First-principles data

CaRhFeP<sub>2</sub> (space group #119)
functional: GGA-PBEsol
remark: without LO-TO splitting
top zone-centre optical mode: 399 1/cm

ordered Zr<sub>2</sub>Te<sub>2.5</sub>S<sub>0.5</sub> (space group #12)
functional: PET-OMAD-S (machine-learned potential)
remark: without LO-TO splitting
top zone-centre optical mode: 429 1/cm

InGa<sub>3</sub>PBi<sub>3</sub> (space group #25)
functional: PET-MAD-S 1.6 (machine-learned potential)
remark: without LO-TO splitting
top zone-centre optical mode: 301 1/cm

ZrSiSe4 (space group I41/amd)
functional: GGA-PBEsol
remark: without LO-TO splitting
top zone-centre optical mode: 459 1/cm

Sc<sub>5</sub>Sb<sub>4</sub>Se (space group #87)
functional: GGA-PBEsol
remark: without LO-TO splitting
top zone-centre optical mode: 238 1/cm

Zr<sub>2</sub>Co<sub>2</sub>Ag (space group #127)
functional: PET-OMat-S (machine-learned potential)
remark: without LO-TO splitting
top zone-centre optical mode: 220 1/cm

Ti<sub>3</sub>VPt<sub>2</sub>Si<sub>3</sub> (space group #156)
functional: MACE-MPA-0 (machine-learned potential)
remark: without LO-TO splitting
top zone-centre optical mode: 302 1/cm

PbSiGe2 (space group Amm2)
functional: PET-OMat-S (machine-learned potential)
remark: without LO-TO splitting
top zone-centre optical mode: 346 1/cm

Ca<sub>2</sub>Cu<sub>3</sub>AlSn<sub>4</sub> (space group #115)
functional: PET-OMat-S (machine-learned potential)
remark: without LO-TO splitting
top zone-centre optical mode: 266 1/cm

KZrTe<sub>2</sub> (space group #160)
functional: PET-OMat-S (machine-learned potential)
remark: without LO-TO splitting
top zone-centre optical mode: 205 1/cm

NaCuI<sub>6</sub> (space group #2)
functional: PET-OMAD-S (machine-learned potential)
remark: without LO-TO splitting
top zone-centre optical mode: 225 1/cm

WNi<sub>3</sub> (space group #194)
functional: GGA-PBEsol
remark: without LO-TO splitting
top zone-centre optical mode: 272 1/cm